DFT results

r2SCAN meta-GGA gives barium gold silicide (BaAuSi) (space group Immm) a net magnetic moment μ of 0.00 μB/atom.

r2SCAN meta-GGA predicts that the Ti-Re-Mn compound TiReMn (space group P$\bar{3}$m1) has a net magnetic moment μ of 0.00 μB/atom.

r2SCAN meta-GGA predicts that PbS2 (space group I4/mcm) has a net magnetic moment μ of 0.00 μB/atom.

r2SCAN meta-GGA predicts that lithium cobalt arsenide (LiCoAs) (space group Pnma) has a net magnetic moment μ of 0.00 μB/atom.

r2SCAN+rVV10 gives rubidium magnesium cadmium antimonide (Rb$_2$MgCdSb$_2$) (space group P$\bar{6}$m2) a net magnetic moment μ of 0.00 μB/atom.

r2SCAN+rVV10 predicts that bismuth indium selenide (BiInSe) (space group R$\bar{3}$m) has a net magnetic moment μ of 0.00 μB/atom.

DFT (PBEsol) predicts that Ni5PdGaTe2 (space group I4mm) has a net magnetic moment μ of 0.00 μB/atom.

r2SCAN+rVV10 predicts that the Mg-Pd-In compound Mg$_2$PdIn$_2$ (space group I4/mmm) has a net magnetic moment μ of 0.00 μB/atom.

r2SCAN+rVV10 predicts that lead indium sulfide (PbIn$_2$S$_4$) (space group Fd$\bar{3}$m) has a net magnetic moment μ of 0.00 μB/atom.

DFT (PBEsol) gives KAuI2 (space group P4/mbm) a net magnetic moment μ of 0.00 μB/atom.

r2SCAN+rVV10 gives francium barium phosphide (FrBaP) (space group R$\bar{3}$m) a net magnetic moment μ of 0.00 μB/atom.

r2SCAN+rVV10 gives LiRaCl3 (space group Pm-3m) a net magnetic moment μ of 0.00 μB/atom.

r2SCAN+rVV10 predicts that lead cadmium telluride (Pb$_3$CdTe$_4$) (space group Pm$\bar{3}$m) has a net magnetic moment μ of 0.00 μB/atom.

r2SCAN+rVV10 gives GeI$_6$K$_2$Mg (space group R3) a net magnetic moment μ of 0.00 μB/atom.

HSE06 hybrid DFT gives Cu2ZnGa2Se5 (space group C2) a net magnetic moment μ of 0.00 μB/atom.

r2SCAN meta-GGA gives the Li-Cu compound Li$_3$Cu (space group P6$_3$/mmc) a net magnetic moment μ of 0.00 μB/atom.